Within a test of r²SCAN's magnetic order (no splitting calculated), RbCuMnF6 [P-1] is found to have a mean altermagnetic splitting in HSE06 of 0.000 eV.
orthorhombic VAgKF₇ [Imma] was studied in a test of r²SCAN+U's magnetic order (no splitting calculated), where its mean altermagnetic splitting in HSE06 equals 0.000 eV.
Within a study of an altermagnet's splitting in HSE06 (with r²SCAN's k-mesh correction), orthorhombic VThS₃ [Pnma] is found to have a mean altermagnetic splitting in HSE06 of 0.021 eV.
orthorhombic vanadium(III) fluoride [Pnma] was studied in a test of r²SCAN+U's magnetic order (no splitting calculated), where its mean altermagnetic splitting in HSE06 equals 0.000 eV.
monoclinic CrTlCl₃ [C2/c] was studied in a test of r²SCAN+U+rVV10's magnetic order (no splitting calculated), where its mean altermagnetic splitting in HSE06 equals 0.000 eV.
monoclinic RuYbCa₂O₆ [P2₁/c] was studied in a study of an altermagnet's splitting in HSE06 (with r²SCAN's k-mesh correction), where its mean altermagnetic splitting in HSE06 equals 0.034 eV.
Within a test of r²SCAN+U's magnetic order (no splitting calculated), monoclinic NiCaSi₂O₆ [C2/c] is found to have a mean altermagnetic splitting in HSE06 of 0.000 eV.
Within a test of r²SCAN+U's magnetic order (no splitting calculated), orthorhombic ZrMnTlF₇ [Cmcm] is found to have a mean altermagnetic splitting in HSE06 of 0.000 eV.
Co3MnF12 [C2/c] was studied in a study of an altermagnet's splitting in HSE06 (with r²SCAN+U's k-mesh correction) (remark: from a coarse k-mesh), where its mean altermagnetic splitting in HSE06 equals 0.157 eV.
orthorhombic MnCdS₂ [Pna2₁] was studied in a study of an altermagnet's splitting in HSE06 (with r²SCAN's k-mesh correction) (remark: from a coarse k-mesh), where its mean altermagnetic splitting in HSE06 equals 0.010 eV.
Na2CoSiO4 [Pc] was studied in a test of r²SCAN+U's magnetic order (no splitting calculated), where its mean altermagnetic splitting in HSE06 equals 0.000 eV.
Within a test of r²SCAN+U's magnetic order (no splitting calculated), monoclinic TiCrF₅ [C2/c] is found to have a mean altermagnetic splitting in HSE06 of 0.000 eV.